Computed values

1. Ga2MoO6 (P4_2/mnm, No. 136): a symmetry test for piezoelectricity highest piezoelectric coupling k² for thickness-longitudinal vibration 0.0 %, maximum longitudinal piezoelectric coefficient d33 0.0 pC/N, magnitude of d33 along [001] 0.0 pC/N, highest longitudinal piezoelectric stress constant 0.00 C m⁻², max. clamped-film piezoelectric constant e31,f 0.00 C m⁻², highest longitudinal piezoelectric g constant 0.0 mV m/N
2. Zn2SiO4 (Pc, No. 7): DFT (r2SCAN) highest piezoelectric coupling k² for thickness-longitudinal vibration 6.6 %, maximum longitudinal piezoelectric coefficient d33 7.5 pC/N, highest longitudinal piezoelectric stress constant 0.77 C m⁻², max. clamped-film piezoelectric constant e31,f 0.66 C m⁻², highest longitudinal piezoelectric g constant 114.8 mV m/N, highest thin-film figure of merit for energy harvesting (e31,f²/ε) 7.1 GPa
3. LiYMgWN4 (Pna21): DFT (r2SCAN) highest piezoelectric coupling k² for thickness-longitudinal vibration 39.7 %, maximum longitudinal piezoelectric coefficient d33 204.3 pC/N, highest longitudinal piezoelectric stress constant 2.27 C m⁻², max. clamped-film piezoelectric constant e31,f 3.74 C m⁻², highest longitudinal piezoelectric g constant 331.3 mV m/N, highest thin-film figure of merit for energy harvesting (e31,f²/ε) 56.8 GPa
4. Zn(OH)2·H2O (P31c, No. 159): DFT (r2SCAN) highest piezoelectric coupling k² for thickness-longitudinal vibration 9.2 %, highest longitudinal piezoelectric stress constant 0.43 C m⁻², piezoelectric d coefficient for hydrostatic loading 9.7 pC/N, minimum principal converse piezoelectric coefficient d with the field along the polar axis 1.7 pC/N
5. r-BN (R3m): DFT (r2SCAN) highest piezoelectric coupling k² for thickness-longitudinal vibration 0.9 %, maximum longitudinal piezoelectric coefficient d33 3.4 pC/N, highest longitudinal piezoelectric stress constant 0.36 C m⁻², max. clamped-film piezoelectric constant e31,f 0.43 C m⁻², highest longitudinal piezoelectric g constant 132.3 mV m/N, highest thin-film figure of merit for energy harvesting (e31,f²/ε) 3.5 GPa
6. RbNbO3 (P4mm, No. 99): DFT (r2SCAN) highest piezoelectric coupling k² for thickness-longitudinal vibration 15.9 %, maximum longitudinal piezoelectric coefficient d33 33.6 pC/N, highest longitudinal piezoelectric stress constant 1.18 C m⁻², max. clamped-film piezoelectric constant e31,f 1.08 C m⁻², highest longitudinal piezoelectric g constant 437.5 mV m/N, highest thin-film figure of merit for energy harvesting (e31,f²/ε) 12.3 GPa
7. LiMgGeSi2N5 (P2_1, No. 4): DFT (r2SCAN) highest piezoelectric coupling k² for thickness-longitudinal vibration 5.3 %, maximum longitudinal piezoelectric coefficient d33 4.7 pC/N, highest longitudinal piezoelectric stress constant 1.23 C m⁻², max. clamped-film piezoelectric constant e31,f 0.76 C m⁻², highest longitudinal piezoelectric g constant 52.0 mV m/N, highest thin-film figure of merit for energy harvesting (e31,f²/ε) 6.6 GPa
8. orthorhombic YFeO3: a symmetry test for piezoelectricity highest piezoelectric coupling k² for thickness-longitudinal vibration 0.0 %, maximum longitudinal piezoelectric coefficient d33 0.0 pC/N, magnitude of d33 along [001] 0.0 pC/N, highest longitudinal piezoelectric stress constant 0.00 C m⁻², max. clamped-film piezoelectric constant e31,f 0.00 C m⁻², highest longitudinal piezoelectric g constant 0.0 mV m/N
9. rhombohedral BaTiO3 (R3m): DFT (r2SCAN) highest piezoelectric coupling k² for thickness-longitudinal vibration 44.4 %, maximum longitudinal piezoelectric coefficient d33 164.8 pC/N, highest longitudinal piezoelectric stress constant 5.95 C m⁻², max. clamped-film piezoelectric constant e31,f 11.02 C m⁻², highest longitudinal piezoelectric g constant 122.4 mV m/N, highest thin-film figure of merit for energy harvesting (e31,f²/ε) 111.5 GPa
10. CaTiO3 (R3c, No. 161): DFT (r2SCAN) highest piezoelectric coupling k² for thickness-longitudinal vibration 30.9 %, maximum longitudinal piezoelectric coefficient d33 40.3 pC/N, highest longitudinal piezoelectric stress constant 5.91 C m⁻², max. clamped-film piezoelectric constant e31,f 4.22 C m⁻², highest longitudinal piezoelectric g constant 59.7 mV m/N, highest thin-film figure of merit for energy harvesting (e31,f²/ε) 24.3 GPa
11. Zr2TiGeO8 (I-42m): DFT (r2SCAN) highest piezoelectric coupling k² for thickness-longitudinal vibration 2.1 %, maximum longitudinal piezoelectric coefficient d33 10.9 pC/N, highest longitudinal piezoelectric stress constant 1.31 C m⁻², max. clamped-film piezoelectric constant e31,f 1.79 C m⁻², highest longitudinal piezoelectric g constant 39.8 mV m/N, highest thin-film figure of merit for energy harvesting (e31,f²/ε) 12.3 GPa
12. MgTeS3 (R3c): r²SCAN+rVV10 highest piezoelectric coupling k² for thickness-longitudinal vibration 26.6 %, maximum longitudinal piezoelectric coefficient d33 50.3 pC/N, highest longitudinal piezoelectric stress constant 2.33 C m⁻², max. clamped-film piezoelectric constant e31,f 1.17 C m⁻², highest longitudinal piezoelectric g constant 143.8 mV m/N, highest thin-film figure of merit for energy harvesting (e31,f²/ε) 4.2 GPa
13. LiMgScWN4 (Pc): DFT (r2SCAN) highest piezoelectric coupling k² for thickness-longitudinal vibration 27.1 %, maximum longitudinal piezoelectric coefficient d33 29.8 pC/N, highest longitudinal piezoelectric stress constant 2.72 C m⁻², max. clamped-film piezoelectric constant e31,f 1.69 C m⁻², highest longitudinal piezoelectric g constant 131.8 mV m/N, highest thin-film figure of merit for energy harvesting (e31,f²/ε) 22.9 GPa
14. MgAl3GeN5 (Pmn2_1, No. 31): DFT (r2SCAN) highest piezoelectric coupling k² for thickness-longitudinal vibration 6.0 %, maximum longitudinal piezoelectric coefficient d33 5.1 pC/N, highest longitudinal piezoelectric stress constant 1.34 C m⁻², max. clamped-film piezoelectric constant e31,f 1.00 C m⁻², highest longitudinal piezoelectric g constant 56.1 mV m/N, highest thin-film figure of merit for energy harvesting (e31,f²/ε) 11.6 GPa
15. BaO (P6_3/mmc, No. 194): a symmetry test for piezoelectricity highest piezoelectric coupling k² for thickness-longitudinal vibration 0.0 %, maximum longitudinal piezoelectric coefficient d33 0.0 pC/N, magnitude of d33 along [001] 0.0 pC/N, highest longitudinal piezoelectric stress constant 0.00 C m⁻², max. clamped-film piezoelectric constant e31,f 0.00 C m⁻², highest longitudinal piezoelectric g constant 0.0 mV m/N
16. SrMgCd2O4 (Pmn2_1, No. 31): DFT (r2SCAN) highest piezoelectric coupling k² for thickness-longitudinal vibration 21.6 %, maximum longitudinal piezoelectric coefficient d33 50.9 pC/N, highest longitudinal piezoelectric stress constant 1.53 C m⁻², max. clamped-film piezoelectric constant e31,f 2.03 C m⁻², highest longitudinal piezoelectric g constant 271.0 mV m/N, highest thin-film figure of merit for energy harvesting (e31,f²/ε) 38.7 GPa
17. AgCl (P63/mmc): a symmetry test for piezoelectricity highest piezoelectric coupling k² for thickness-longitudinal vibration 0.0 %, maximum longitudinal piezoelectric coefficient d33 0.0 pC/N, magnitude of d33 along [001] 0.0 pC/N, highest longitudinal piezoelectric stress constant 0.00 C m⁻², max. clamped-film piezoelectric constant e31,f 0.00 C m⁻², highest longitudinal piezoelectric g constant 0.0 mV m/N
18. α-MnS: a symmetry test for piezoelectricity highest piezoelectric coupling k² for thickness-longitudinal vibration 0.0 %, maximum longitudinal piezoelectric coefficient d33 0.0 pC/N, magnitude of d33 along [001] 0.0 pC/N, highest longitudinal piezoelectric stress constant 0.00 C m⁻², max. clamped-film piezoelectric constant e31,f 0.00 C m⁻², highest longitudinal piezoelectric g constant 0.0 mV m/N
19. LiVO3 (C2/c, No. 15): a symmetry test for piezoelectricity highest piezoelectric coupling k² for thickness-longitudinal vibration 0.0 %, maximum longitudinal piezoelectric coefficient d33 0.0 pC/N, magnitude of d33 along [001] 0.0 pC/N, highest longitudinal piezoelectric stress constant 0.00 C m⁻², max. clamped-film piezoelectric constant e31,f 0.00 C m⁻², highest longitudinal piezoelectric g constant 0.0 mV m/N
20. wurtzite LiF (P63mc): DFT (r2SCAN) highest piezoelectric coupling k² for thickness-longitudinal vibration 24.9 %, maximum longitudinal piezoelectric coefficient d33 31.3 pC/N, highest longitudinal piezoelectric stress constant 0.98 C m⁻², max. clamped-film piezoelectric constant e31,f 1.04 C m⁻², highest longitudinal piezoelectric g constant 377.5 mV m/N, highest thin-film figure of merit for energy harvesting (e31,f²/ε) 19.8 GPa
21. Mg2TaN3 (Cmc2_1, No. 36): DFT (r2SCAN) highest piezoelectric coupling k² for thickness-longitudinal vibration 15.6 %, maximum longitudinal piezoelectric coefficient d33 24.9 pC/N, highest longitudinal piezoelectric stress constant 1.57 C m⁻², max. clamped-film piezoelectric constant e31,f 1.76 C m⁻², highest longitudinal piezoelectric g constant 176.0 mV m/N, highest thin-film figure of merit for energy harvesting (e31,f²/ε) 27.9 GPa
22. LaGaN2 (Pna2_1, No. 33): DFT (r2SCAN) highest piezoelectric coupling k² for thickness-longitudinal vibration 2.2 %, maximum longitudinal piezoelectric coefficient d33 12.9 pC/N, highest longitudinal piezoelectric stress constant 0.94 C m⁻², max. clamped-film piezoelectric constant e31,f 1.47 C m⁻², highest longitudinal piezoelectric g constant 58.0 mV m/N, highest thin-film figure of merit for energy harvesting (e31,f²/ε) 10.8 GPa
23. LiBaMgGaS4 (I-4, No. 82): DFT (r2SCAN) highest piezoelectric coupling k² for thickness-longitudinal vibration 1.8 %, maximum longitudinal piezoelectric coefficient d33 6.6 pC/N, highest longitudinal piezoelectric stress constant 0.34 C m⁻², max. clamped-film piezoelectric constant e31,f 0.50 C m⁻², highest longitudinal piezoelectric g constant 76.6 mV m/N, highest thin-film figure of merit for energy harvesting (e31,f²/ε) 2.9 GPa
24. LiNbO3-type FeScO3: r²SCAN+U, with HSE06's ε∞ highest piezoelectric coupling k² for thickness-longitudinal vibration 3.7 %, highest longitudinal piezoelectric g constant 28.1 mV m/N, highest thin-film figure of merit for energy harvesting (e31,f²/ε) 0.3 GPa, highest piezoelectric coupling k² for thickness-shear vibration 1.4 %
25. Cu3Al13O26H10 (R-3m, No. 166): DFT (r2SCAN) highest piezoelectric coupling k² for thickness-longitudinal vibration 27.4 %, maximum longitudinal piezoelectric coefficient d33 23.7 pC/N, highest longitudinal piezoelectric stress constant 10.93 C m⁻², max. clamped-film piezoelectric constant e31,f 1.43 C m⁻², highest longitudinal piezoelectric g constant 24.4 mV m/N, highest thin-film figure of merit for energy harvesting (e31,f²/ε) 18.6 GPa
26. SiO2 (R32): DFT (r2SCAN) highest piezoelectric coupling k² for thickness-longitudinal vibration 0.0 %, maximum longitudinal piezoelectric coefficient d33 0.9 pC/N, highest longitudinal piezoelectric stress constant 0.03 C m⁻², max. clamped-film piezoelectric constant e31,f 0.05 C m⁻², highest longitudinal piezoelectric g constant 29.0 mV m/N, highest thin-film figure of merit for energy harvesting (e31,f²/ε) 0.1 GPa
27. MgSiN2 (P4_12_12, No. 92): DFT (r2SCAN) highest piezoelectric coupling k² for thickness-longitudinal vibration 0.0 %, maximum longitudinal piezoelectric coefficient d33 0.0 pC/N, highest longitudinal piezoelectric stress constant 0.00 C m⁻², max. clamped-film piezoelectric constant e31,f 0.05 C m⁻², highest longitudinal piezoelectric g constant 0.0 mV m/N, highest thin-film figure of merit for energy harvesting (e31,f²/ε) 0.0 GPa
28. Li2MgHfNb2W3O18 (P3): DFT (r2SCAN) highest piezoelectric coupling k² for thickness-longitudinal vibration 35.5 %, maximum longitudinal piezoelectric coefficient d33 54.3 pC/N, highest longitudinal piezoelectric stress constant 5.24 C m⁻², max. clamped-film piezoelectric constant e31,f 5.47 C m⁻², highest longitudinal piezoelectric g constant 84.8 mV m/N, highest thin-film figure of merit for energy harvesting (e31,f²/ε) 63.8 GPa
29. Ti3NbB3O13 (R3, No. 146): DFT (r2SCAN) highest piezoelectric coupling k² for thickness-longitudinal vibration 1.7 %, maximum longitudinal piezoelectric coefficient d33 3.0 pC/N, highest longitudinal piezoelectric stress constant 0.92 C m⁻², max. clamped-film piezoelectric constant e31,f 0.67 C m⁻², highest longitudinal piezoelectric g constant 20.8 mV m/N, highest thin-film figure of merit for energy harvesting (e31,f²/ε) 2.5 GPa
30. BiGaO3 (Pc, No. 7): DFT (r2SCAN) highest piezoelectric coupling k² for thickness-longitudinal vibration 25.2 %, maximum longitudinal piezoelectric coefficient d33 46.7 pC/N, highest longitudinal piezoelectric stress constant 3.60 C m⁻², max. clamped-film piezoelectric constant e31,f 3.13 C m⁻², highest longitudinal piezoelectric g constant 125.5 mV m/N, highest thin-film figure of merit for energy harvesting (e31,f²/ε) 27.3 GPa
31. Zn2NF (Pna2_1, No. 33): DFT (r2SCAN) highest piezoelectric coupling k² for thickness-longitudinal vibration 6.1 %, maximum longitudinal piezoelectric coefficient d33 5.7 pC/N, highest longitudinal piezoelectric stress constant 0.47 C m⁻², max. clamped-film piezoelectric constant e31,f 0.30 C m⁻², highest longitudinal piezoelectric g constant 97.3 mV m/N, highest thin-film figure of merit for energy harvesting (e31,f²/ε) 1.5 GPa
32. K2NaSbSeS3 (Cm, No. 8): r²SCAN+rVV10 highest piezoelectric coupling k² for thickness-longitudinal vibration 17.5 %, maximum longitudinal piezoelectric coefficient d33 49.0 pC/N, highest longitudinal piezoelectric stress constant 0.62 C m⁻², max. clamped-film piezoelectric constant e31,f 0.71 C m⁻², highest longitudinal piezoelectric g constant 467.5 mV m/N, highest thin-film figure of merit for energy harvesting (e31,f²/ε) 6.4 GPa